Simulation summary

When the La–Y complex (La_{Zr}–Y_{Zr}) in monoclinic ZrO2 [P2_1/c, monoclinic] (charge -1, spin 1/2, about C1 symmetry, nucleus: Zr with 7 O at 2.02 to 2.37 Å, 2.08 Å from the atom with the most spin) is calculated with r²SCAN on HSE06 geometries (remark: this charge is never the stable one; the isotropic part is numerically unsure by about 3 MHz; the isotropic part lacks core polarization; in a test radical the isotropic part was over 25% off the all-electron value), the isotropic ⁹¹Zr hyperfine coupling a is 12.4 MHz.
When W replacing Hf in ordered Hf0.5Zr0.5O2 [Pc, monoclinic] (polar orthorhombic phase, Hf and Zr in alternate (001) planes, charge +1, spin 1/2, about C1 symmetry, nucleus: Zr with 7 O at 2.02 to 2.27 Å, 3.42 Å from the atom with the most spin) is calculated with HSE06 (remark: hardly checked against measurements for such a metal; the isotropic part is numerically unsure by about 3 MHz; the isotropic part lacks core polarization), the isotropic ⁹¹Zr hyperfine coupling a is -6.96 MHz.